DFT results

At the DFT-HSE06 level, a hydrogen substitutional on selenium in GeAsSe (No. 52) (remark: this method missed its lab check) shows a q_max (stable charge states) of 1 e and a lowest stable defect charge state of -1 e.
According to DFT-HSE06, N on W's site in free-standing monolayer WSi2N4 (remark: a charge is only barely stable) has an upper end of the range of stable charges of 1 e and a lowest thermodynamically stable charge state of -2 e.
At the DFT-HSE06 level, a platinum substitutional on molybdenum in 2H-MoS2 shows a q_max (stable charge states) of 0.00 e.
According to r²SCAN with HSE06 band edges, La on Ti's site in tetragonal BaTiO3 (P4mm) (remark: the perfect host is probably unstable at 0 K; a further charge may be stable; this method missed its lab check) has a q_max (stable charge states) of 0.00 e and a lowest stable defect charge state of -1 e.
According to DFT-HSE06, Ga on C's site in 4H-SiC (P63mc) (on the 2b site with 4 Si neighbours at a mean 1.88 Å) (remark: not checked against measurements) has a q_max (stable charge states) of 2 e and a lowest stable defect charge state of -1 e.
At the DD-RSH-CAM level, a silicon substitutional on tungsten in 2H-WS2 (No. 194) shows a q_max (stable charge states) of 0.00 e and a lowest stable defect charge state of -2 e.
At the r²SCAN+rVV10 with HSE06 band edges level, a tungsten substitutional on germanium in cristobalite-like GeSe2 (No. 122) (remark: a charge may not be stable; a further charge may be stable) shows a q_max (stable charge states) of 2 e.
At the r²SCAN with HSE06 band edges level, an interstitial arsenic atom in cubic Sc2O3 (No. 206) (remark: a lower state may be missing; a further charge may be stable) shows a q_max (stable charge states) of 5 e.
According to DD-RSH-CAM, an interstitial aluminum atom in rhombohedral Bi2Te3 (remark: a lower state may be missing; this method missed its lab check) has a q_max (stable charge states) of 3 e and a lowest stable defect charge state of 0.00 e.
At the DD-RSH-CAM level, an interstitial aluminum atom in 2H-MoSe2 (remark: a lower state may be missing; a further charge may be stable; a charge may not be stable; this method missed its lab check) shows a q_max (stable charge states) of 3 e.
At the DFT-HSE06 level, interstitial Ni in MgO (Fm-3m) (remark: a lower state may be missing; a further charge may be stable; a charge may not be stable; the carriers may be the host's own; this method missed its lab check) shows a q_max (stable charge states) of 3 e.
At the DFT-HSE06 level, a boron substitutional on indium in InAl7N8 (No. 8) (ordered phase of the alloy) (remark: a charge may not be stable) shows a q_max (stable charge states) of 2 e and a lowest stable defect charge state of 0.00 e.
At the DFT-HSE06 level, interstitial Al in rutile SnO2 (P42/mnm) (remark: a further charge may be stable; a lower state may be missing; this method missed its lab check) shows a q_max (stable charge states) of 3 e and a lowest stable defect charge state of 0.00 e.
According to DFT-HSE06, a rhenium substitutional on titanium in anatase TiO2 (No. 141) has a q_max (stable charge states) of 3 e and a lowest stable defect charge state of 0.00 e.
At the r²SCAN with HSE06 band edges level, an interstitial cobalt atom in bixbyite In2O3 (No. 206) (remark: a lower state may be missing; a charge may not be stable; the carriers may be the host's own; a further charge may be stable) shows a q_max (stable charge states) of 4 e.
According to DFT-HSE06, Al on Si's site in ZrSiO4 (I41/amd) (remark: a further charge may be stable; not checked against measurements) has a q_max (stable charge states) of 0.00 e and a lowest stable defect charge state of -1 e.
According to DD-RSH-CAM, a hafnium substitutional on gallium in GaAl7N8 (No. 8) (ordered phase of the alloy) (remark: a lower state may be missing; a further charge may be stable; this method missed its lab check) has a q_max (stable charge states) of 1 e.
At the DD-RSH-CAM level, an interstitial nitrogen atom in AlSb (remark: a lower state may be missing; a charge may not be stable; this method missed its lab check) shows a q_max (stable charge states) of 1 e.
According to DD-RSH-CAM, indium at a substitutional site in C (No. 227) (remark: this method missed its lab check) has a q_max (stable charge states) of 1 e and a lowest stable defect charge state of -1 e.
At the DFT-HSE06 level, N on P's site in zinc-blende GaP (F-43m) (remark: a charge may not be stable) shows a q_max (stable charge states) of 0.00 e and a lowest stable defect charge state of -1 e.
At the DFT-HSE06 level, an interstitial aluminum atom in hexagonal BN (remark: a lower state may be missing; a further charge may be stable; this method missed its lab check) shows a q_max (stable charge states) of 3 e.
At the DD-RSH-CAM level, an interstitial hydrogen atom in rutile GeO2 (No. 136) (remark: this method missed its lab check) shows a q_max (stable charge states) of 1 e and a lowest stable defect charge state of 0.00 e.
According to DD-RSH-CAM, cobalt at a substitutional site in Ge (remark: a further charge may be stable; this method missed its lab check) has a q_max (stable charge states) of 0.00 e.
According to DFT-HSE06, Ru on B's site in cubic BAs (F-43m) has a q_max (stable charge states) of 1 e and a lowest stable defect charge state of -1 e.